Calculated properties

ordered GaP0.25As0.25Sb0.5 in R3m, under 6 GPa | r2SCAN+rVV10 | average volume per atom 23.0 Å³ per atom